{"formula": "Ag2HgGeS4", "sg": "I-42m", "xc": "MACE-MPA-0 (machine-learned potential)", "energy of formation [eV per atom]": -0.22}
{"formula": "Zr₃Si₄C₇", "sg": "R3m", "xc": "DFT-PBEsol", "energy of formation [eV per atom]": -0.03}
{"formula": "ZrTaGa", "sg": "Imma", "xc": "DFT-PBEsol", "energy of formation [eV per atom]": -0.34}
{"formula": "ScFBrI", "sg": "R3m", "xc": "r²SCAN+rVV10", "remark": "doubtful: it includes the strain energy of another functional's geometry", "energy of formation [eV per atom]": -2.60}
{"formula": "Zr6MnIn2", "sg": "P-62m", "xc": "DFT-PBEsol", "energy of formation [eV per atom]": -0.25}
{"formula": "BaZnGa", "sg": "Imm2", "xc": "PET-OMat-S (machine-learned potential)", "energy of formation [eV per atom]": -0.33}
{"formula": "In₂Al₂N₃As", "sg": "Pm", "xc": "DFT-r2SCAN", "energy of formation [eV per atom]": -0.34}
{"formula": "PdAuAgIn", "sg": "I4̄m2", "xc": "PET-OMat-S (machine-learned potential)", "energy of formation [eV per atom]": -0.27}
{"formula": "Ga₂Al₂P₃N", "sg": "R3m", "xc": "mBEEF", "energy of formation [eV per atom]": -0.53}
{"formula": "Al4GaN5", "sg": "R-3m", "xc": "DFT-PBEsol", "energy of formation [eV per atom]": -1.11}
{"formula": "Be₄Te₃Se", "sg": "Amm2", "xc": "BEEF-vdW", "energy of formation [eV per atom]": -0.35}
{"formula": "Hf₂PtPd", "sg": "P4/mmm", "xc": "TM", "remark": "doubtful: it includes the strain energy of another functional's geometry", "energy of formation [eV per atom]": -0.75}